According to DFT-HSE06, Cd3 S3 Se2 Sn2 [R3m] has a ΔEf of -0.48 eV/atom.

At the MS0 level, Co4 Ga2 Mg1 W1 [P4/mmm] (remark: doubtful: it includes the strain energy of another functional's geometry) shows a ΔEf of -0.26 eV/atom.

At the PET-OMat-S (machine-learned potential) level, Nb1 Re1 Se8 Ta2 [Pmm2] (remark: doubtful: it includes the strain energy of another functional's geometry) shows a ΔEf of -0.70 eV/atom.

According to MS-PBEl, VMoPtNi [Pmmm] (remark: doubtful: it includes the strain energy of another functional's geometry) has a ΔEf of -0.34 eV/atom.

At the RPA@r2SCAN level, PbMg2S3 [P3m1] shows a ΔEf of -1.29 eV/atom.

According to DFT-PBEsol, Bi3 Sc4 Se1 [Pm-3m] (ordering with Immm symmetry, 50% of pairs unlike) has a ΔEf of -0.92 eV/atom.

At the r2SCAN+D3(BJ) level, Br2 Ni1 O2 Sr2 [I4/mmm] (FM) (remark: doubtful: it includes the strain energy of another functional's geometry) shows a ΔEf of -2.33 eV/atom.

At the rev-vdW-DF2 level, Cu3 In3 Pd2 [P-62m] (remark: doubtful: it includes the strain energy of another functional's geometry) shows a ΔEf of -0.15 eV/atom.

At the DFT-HSE06 level, O6 Pt1 Sr1 Te1 [P312] shows a ΔEf of -1.50 eV/atom.

According to AM05, TaMoN2 [P-3m1] (remark: doubtful: it includes the strain energy of another functional's geometry) has a ΔEf of -1.01 eV/atom.

At the DFT-PBEsol level, Hf3 Ir5 [Pbam] shows a ΔEf of -0.83 eV/atom.

According to SCAN, InGa2AlAs4 [I-4] has a ΔEf of -0.42 eV/atom.

At the DFT-PBEsol level, AgIn4AlSe8 [P-42m] shows a ΔEf of -0.51 eV/atom.

At the DFT-HSE06 level, Co3 Pd5 [P4/mmm] (remark: doubtful: it includes the strain energy of another functional's geometry) shows a ΔEf of -0.31 eV/atom.

According to DFT-r2SCAN, Co2 Pd1 Sn2 [Pmma] (remark: doubtful: it includes the strain energy of another functional's geometry) has a ΔEf of -0.10 eV/atom.

According to SevenNet-0 (machine-learned potential), Se4 Ti5 [I4/m] has a ΔEf of -1.10 eV/atom.

According to DFT-PBEsol, Co1 Fe1 Ge1 Ru1 [P3m1] (ordering with P3m1 symmetry, 33% of pairs unlike) has a ΔEf of -0.14 eV/atom.

According to DFT-PBEsol, Cu2 Lu2 Pb1 Sr1 Te6 [Amm2] has a ΔEf of -0.90 eV/atom.

According to mBEEF, Hf1 Nb1 O8 Zr2 [I4/mmm] (remark: doubtful: it includes the strain energy of another functional's geometry) has a ΔEf of -3.37 eV/atom.

At the DFT-HSE06 level, Bi2 Co1 La4 [I4/mmm] shows a ΔEf of -0.73 eV/atom.

According to DFT-HSE06, Ba2 Hf1 O1 S3 [Immm] has a ΔEf of -2.48 eV/atom.

At the r2SCAN+D4 level, C7H9N [Fdd2] shows a ΔEf of -0.12 eV/atom.

According to DFT-r2SCAN, Cr1 Rb3 Te4 [I-43m] (remark: doubtful: it includes the strain energy of another functional's geometry) has a ΔEf of -0.73 eV/atom.

According to WC, Al2 Ge1 O6 Zn1 [R3] (remark: doubtful: it includes the strain energy of another functional's geometry) has a ΔEf of -2.35 eV/atom.